First-principles data

an extra Ga atom in silicon-rich hydrogenated amorphous silicon nitride (SiN:H) with 13% H (charge +1, mean over cells) was studied in DD-PBE0 on r2SCAN geometries (remark: not checked against measurements; the glass is a bond-switching model), where its migration energy barrier to a distance of 10 Å, referenced to the lowest site equals 1.90 eV.
amorphous Al₃O₃N with one added Co atom (charge state +1, averaged over cells) was studied in PBEsol on r2SCAN geometries (remark: not checked against measurements; a learned potential made the glass; a lower path may be missing), where its migration energy barrier to a distance of 10 Å, referenced to the lowest site equals 2.08 eV.
Within DFT-r2SCAN, amorphous SrTiO₃ with one added Ir atom (charge state +1, averaged over cells) (remark: not checked against measurements; a learned potential made the glass) is found to have a migration energy barrier to a distance of 10 Å, referenced to the lowest site of 3.16 eV.
Within r2SCAN+rVV10 on r2SCAN geometries, amorphous ZrSiO₄ with one added Rh atom (charge state 0, averaged over cells) (remark: not checked against measurements; a learned potential made the glass) is found to have a migration energy barrier to a distance of 10 Å, referenced to the lowest site of 1.43 eV.
Within DD-PBE0 on r2SCAN geometries, amorphous GeSe₂ with one added Mo atom (charge state 0, averaged over cells) (remark: not checked against measurements; a learned potential made the glass; an electronic state is unsure; the guest binds to a flaw of the glass in some cells; a lower path may be missing) is found to have a migration energy barrier to a distance of 10 Å, referenced to the lowest site of 2.63 eV.
amorphous SrTiO₃ with one added Ni atom (charge state 0, averaged over cells) was studied in r2SCAN+rVV10 on r2SCAN geometries (remark: not checked against measurements; a learned potential made the glass), where its migration energy barrier to a distance of 10 Å, referenced to the lowest site equals 1.81 eV.
amorphous HfSiO₄ with one added Na atom (charge state +1, averaged over cells) was studied in DFT-r2SCAN (remark: not checked against measurements; a learned potential made the glass; a lower path may be missing), where its migration energy barrier to a distance of 10 Å, referenced to the lowest site equals 1.55 eV.
an extra Ir atom in amorphous ZrO2 (charge 0, mean over cells) was studied in HSE06 on r2SCAN geometries (remark: not checked against measurements; a learned potential made the glass; a lower path may be missing), where its migration energy barrier to a distance of 10 Å, referenced to the lowest site equals 2.64 eV.
an extra Ni atom in amorphous Si4O5N2 (charge 0, mean over cells) was studied in DFT-r2SCAN (remark: not checked against measurements; a learned potential made the glass; a saddle is unconfirmed), where its migration energy barrier to a distance of 10 Å, referenced to the lowest site equals 2.61 eV.
interstitial Rh in a-SiCN:H with 21 at.% H (charge state 0, averaged over cells) was studied in r2SCAN+rVV10 on r2SCAN geometries (remark: not checked against measurements; the glass is a bond-switching model; the guest binds to a flaw of the glass in some cells; a saddle is unconfirmed), where its migration energy barrier to a distance of 10 Å, referenced to the lowest site equals 2.77 eV.
an excess Ni atom in BPSG with B:P:Si = 3:2:14 (charge state +1, averaged over cells) was studied in DFT-r2SCAN (remark: not checked against measurements; the glass is a bond-switching model), where its migration energy barrier to a distance of 10 Å, referenced to the lowest site equals 1.69 eV.
Within DFT-r2SCAN, an extra Ca atom in amorphous La2O3 (charge +2, mean over cells) (remark: not checked against measurements; a learned potential made the glass; a lower path may be missing) is found to have a migration energy barrier to a distance of 10 Å, referenced to the lowest site of 4.51 eV.
an extra Y atom in amorphous LaAlO3 (charge +3, mean over cells) was studied in PBEsol on r2SCAN geometries (remark: not checked against measurements; a learned potential made the glass), where its migration energy barrier to a distance of 10 Å, referenced to the lowest site equals 3.25 eV.
atomic Ti incorporated interstitially in silicon-rich a-SiN:H ([H] = 13 at.%) (charge state 0, averaged over cells) was studied in PBEsol on r2SCAN geometries (remark: not checked against measurements; the glass is a bond-switching model; a lower path may be missing; an electronic state is unsure), where its migration energy barrier to a distance of 10 Å, referenced to the lowest site equals 3.37 eV.
Within HSE06 on r2SCAN geometries, an extra Ag atom in amorphous hydrogenated SiC (SiC:H) containing 42% H (charge state +1, averaged over cells) (remark: not checked against measurements; the glass is a bond-switching model) is found to have a migration energy barrier to a distance of 10 Å, referenced to the lowest site of 0.82 eV.
Within HSE06 on r2SCAN geometries, an extra Ru atom in amorphous TiSi2O6 (charge +2, mean over cells) (remark: not checked against measurements; a learned potential made the glass; an electronic state is unsure) is found to have a migration energy barrier to a distance of 10 Å, referenced to the lowest site of 2.08 eV.
interstitial Ni in a-SiCN:H with 21 at.% H (charge state 0, averaged over cells) was studied in DFT-r2SCAN (remark: not checked against measurements; the glass is a bond-switching model; the guest binds to a flaw of the glass in some cells), where its migration energy barrier to a distance of 10 Å, referenced to the lowest site equals 2.34 eV.
amorphous SrTiO₃ with one added Ru atom (charge state 0, averaged over cells) was studied in HSE06 on r2SCAN geometries (remark: not checked against measurements; a learned potential made the glass; a lower path may be missing), where its migration energy barrier to a distance of 10 Å, referenced to the lowest site equals 2.88 eV.
Within r2SCAN+rVV10 on r2SCAN geometries, amorphous TiSi₂O₆ with one added Co atom (charge state +2, averaged over cells) (remark: not checked against measurements; a learned potential made the glass) is found to have a migration energy barrier to a distance of 10 Å, referenced to the lowest site of 1.48 eV.
amorphous Ta₃N₅ with one added Rh atom (charge state +3, averaged over cells) was studied in DFT-r2SCAN (remark: not checked against measurements; a learned potential made the glass; charge or spin leaves the guest in some cells; a lower path may be missing), where its migration energy barrier to a distance of 10 Å, referenced to the lowest site equals 3.00 eV.
an extra Fe atom in organosilicate low-k glass (SiCOH) with one methyl group bonded to each Si (charge state +1, averaged over cells) was studied in PBEsol on r2SCAN geometries (remark: not checked against measurements; the glass is a bond-switching model), where its migration energy barrier to a distance of 10 Å, referenced to the lowest site equals 0.90 eV.
a single Rh interstitial in low-density amorphous SiO₂ (charge state +1, averaged over cells) was studied in PBEsol on r2SCAN geometries (remark: not checked against measurements; the glass is a bond-switching model), where its migration energy barrier to a distance of 10 Å, referenced to the lowest site equals 0.72 eV.
Within PBEsol on r2SCAN geometries, an extra Na atom in amorphous HfO2 (charge +1, mean over cells) (remark: not checked against measurements; a learned potential made the glass; a lower path may be missing) is found to have a migration energy barrier to a distance of 10 Å, referenced to the lowest site of 2.51 eV.
an extra Y atom in amorphous hydrogenated SiC (SiC:H) containing 42% H (charge state +1, averaged over cells) was studied in HSE06 on r2SCAN geometries (remark: not checked against measurements; the glass is a bond-switching model; a lower path may be missing), where its migration energy barrier to a distance of 10 Å, referenced to the lowest site equals 3.12 eV.